Simulation summary

CoIr2Pt (space group P4mm, tetragonal) by r2SCAN (remark: metallic, and in good metals electrons carry most of the heat) → bulk over shear modulus 1.91, longitudinal sound speed 5.00 km/s, transverse sound speed 2.78 km/s, mean sound speed 3.09 km/s, Debye temperature 384 K, minimum lattice thermal conductivity 1.0 W/(m K)
HfTi2Ni4Sb4 (space group I-42m, tetragonal) by r2SCAN → quadrupole coupling size (Ti) 1.21 MHz, highest NQR line (Ti) 0.259 MHz, field gradient Vzz (Ni) -3.17 ×10²¹ V/m², field gradient's asymmetry (Ni) 0.62, quadrupole coupling size (Ni) 12.4 MHz, highest NQR line (Ni) 6.60 MHz
Mg3NiAg2 (space group P4/mmm) by r2SCAN (remark: metallic, and in good metals electrons carry most of the heat) → bulk over shear modulus 2.21, longitudinal sound speed 4.61 km/s, transverse sound speed 2.45 km/s, mean sound speed 2.74 km/s, Debye temperature 319 K, minimum lattice thermal conductivity 0.81 W/(m K)
Ba3MgTe2O9 (space group P-3m1, trigonal) by r2SCAN → colour CIELAB (L*) 32, colour CIELAB (a*) 9, colour CIELAB (b*) -8, colour CIELAB (C*) 12
Sc2Au6In (space group C2/m, monoclinic) by r2SCAN → mean Bader charge (Sc) 1.70 e, mean Bader charge (Au) -0.70 e, mean Bader charge (In) 0.78 e
La2PdPt3Ga4 (space group P-4m2, tetragonal) by r2SCAN → width of hyperbolic range 0.00 eV, mean interband ε2 from 800 to 2500 nm 42
Tl2UCl5F (space group Cm, monoclinic) by r2SCAN+rVV10 shifted to the HSE06 gap → refractive index at long wavelengths 1.84, electronic permittivity 3.39, refractive index at 589 nm 1.87, birefringence at long wavelengths 0.018, birefringence at 589 nm 0.018, Abbe number 36
RbTe6 (space group C2/c, monoclinic) by HSE06 → calculated band gap 0.00 eV
Ti3Mo2Rh (space group P4/mmm, tetragonal) by r2SCAN → energy of formation -0.36 eV per atom
manganese gallate (space group I-4, tetragonal) by r2SCAN+U → elastic constant (C16) -2.9 GPa
PtP2S6 (space group R3, rhombohedral) by r2SCAN+rVV10 → bulk modulus 32 GPa
scandium(III) sulfide (space group R-3, rhombohedral) by r2SCAN shifted to the HSE06 gap → refractive index at 589 nm (across c) 2.81, refractive index at 589 nm (along c) 2.77
Cs2Hg2GeBr4 (space group I4/mmm, tetragonal) by r2SCAN+rVV10 → mean Bader charge (Cs) 0.83 e, mean Bader charge (Hg) 0.10 e, mean Bader charge (Ge) 0.82 e, mean Bader charge (Br) -0.67 e
TlScS2 (space group R-3m, rhombohedral) by r2SCAN → mean electron mass 0.81 electron masses
Ti4CoIr (space group P4/mmm, tetragonal) by r2SCAN → nearest neighbours (Ti–Co) 2.60 Å, nearest neighbours (Ti–Ir) 2.68 Å
CoNiRh (space group Imm2, orthorhombic) by r2SCAN → mean interband ε2 from 800 to 2500 nm 60